At the DFT-HSE06 level, HgSn<sub>2</sub>Br<sub>6</sub> (mercury tin bromide) (space group C2/m) shows a theoretical band gap of 2.65 eV.